DFT results

Crystal	Symmetry	Case	Theory	Remark	Result
MgAu5Bi	P4/mmm, no. 123	Li_Au (12-fold site), 1 out of 20	r²SCAN	-	N(E) within ~0.4 eV of EF 0.340 states/eV per atom
ScRhCoSi2	I-4m2, no. 119	-	r²SCAN	-	N(E) within ~0.4 eV of EF 0.442 states/eV per atom
TaNb2WS8	Pmm2, no. 25	Sb_S (next to 1 Nb and 2 Ta), 1 out of 16	rev-vdW-DF2	-	N(E) within ~0.4 eV of EF 0.535 states/eV per atom
TaRuPd2	P4/mmm	Hf substituting for Ta, 1 in 8	HSE	-	N(E) within ~0.4 eV of EF 0.500 states/eV per atom
Heusler ScNi2Ga	-	neutral V_Ni, periodic cell with 32 atoms	HSE12	-	N(E) within ~0.4 eV of EF 0.405 states/eV per atom
SrMg2SnSi	I4mm	Sb substituting for Sn, 1 in 5	r²SCAN+SOC	-	N(E) within ~0.4 eV of EF 0.304 states/eV per atom
Zr2MoGe2	P4/mbm, no. 127	Ti_Zr, 1 out of 12	r²SCAN	-	N(E) within ~0.4 eV of EF 0.357 states/eV per atom
triclinic iridium ditelluride	P-1, no. 2	As_Te (site 3 of 5), 1 out of 30	HSEsol	-	N(E) within ~0.4 eV of EF 0.331 states/eV per atom
Ca2Ir2Al3	C2/m, no. 12	-	HSE12	-	N(E) within ~0.4 eV of EF 0.349 states/eV per atom
Fe2PtNiN	P4/mmm, no. 123	Co_Fe, 1 out of 12	r²SCAN+rVV10	-	N(E) within ~0.4 eV of EF 0.587 states/eV per atom; spin polarization near EF -66.13 %; total spin magnetic moment of the cell 38.73 μB; highest spin moment of any atom 2.911 μB
CrAl7	Fm-3m, no. 225	neutral N_i, periodic cell with 32 atoms	rev-vdW-DF2	-	N(E) within ~0.4 eV of EF 0.489 states/eV per atom; spin polarization near EF -2.45 %; highest spin moment of any atom 2.608 μB
Ba3CaSr4Cd8	R3m	-	GGA-PBEsol	-	N(E) within ~0.4 eV of EF 0.882 states/eV per atom; Hill-averaged shear modulus GH 9.55 GPa; Hill Young's modulus EH 23.86 GPa; C11 47.69 GPa; C12 16.83 GPa; C13 9.74 GPa
molybdenum iron boride (Mo2FeB2)	P4/mbm, no. 127	Ru_Fe, 1 out of 6	r²SCAN	-	N(E) within ~0.4 eV of EF 0.457 states/eV per atom; spin polarization near EF 6.89 %; total spin magnetic moment of the cell 13.56 μB; highest spin moment of any atom 2.519 μB
La2PdSi3	P6/mmm, no. 191	As_Si, 1 out of 12	MS-B86bl	-	N(E) within ~0.4 eV of EF 0.399 states/eV per atom
LaYRu2Si2	P4mm, no. 99	Zr_Y, 1 out of 4	GGA-PBEsol	-	N(E) within ~0.4 eV of EF 0.659 states/eV per atom
double perovskite Sr2CoMoO6	I4/m, no. 87	-	DFT-LDA	not the ground state	N(E) within ~0.4 eV of EF 0.364 states/eV per atom; spin polarization near EF -67.57 %; highest spin moment of any atom 2.556 μB
Sr2Pd4Ge3Si	P-4m2, no. 115	neutral V_Ge (5-fold site), periodic cell with 30 atoms	r²SCAN	-	N(E) within ~0.4 eV of EF 0.423 states/eV per atom
ThMn12-type Be12Ti	-	-	SCAN	-	N(E) within ~0.4 eV of EF 0.195 states/eV per atom
inverse Heusler Fe2CoSi	F-43m, no. 216	Rh_Co, 1 out of 8	HSE03	doubtful: the cells may be in different spin or electronic states, so their differences needn't come from the stated change	N(E) within ~0.4 eV of EF 0.360 states/eV per atom; spin polarization near EF -27.42 %; total spin magnetic moment of the cell 49.27 μB
Hf2TiRh2NiAl3	Amm2, no. 38	neutral V_Al (4-fold site), periodic cell with 27 atoms	HSE	-	N(E) within ~0.4 eV of EF 0.361 states/eV per atom
Ti3WSi8	C222, no. 21	-	HSE	-	N(E) within ~0.4 eV of EF 0.265 states/eV per atom
Pd3B	P6322	-	LAK	-	N(E) within ~0.4 eV of EF 0.337 states/eV per atom
NiAs-type CoSb	P63/mmc	Bi substituting for Sb, 1 in 16	r²SCAN+SOC	-	N(E) within ~0.4 eV of EF 0.679 states/eV per atom
Sn7Ge2Si5	Imm2	Ga substituting for Sn (site 6 of 7), 1 in 14	GGA-PBEsol	doubtful: it relaxed to a cell whose proportions differ from the given one's by over 8%	N(E) within ~0.4 eV of EF 0.153 states/eV per atom